{"compound": "YLuSi₂O₇", "space_group": "C2", "system": "+0.8% strain applied along the [001] axis", "method": "r2SCAN meta-GGA", "V/N [Å3/atom]": 12.8}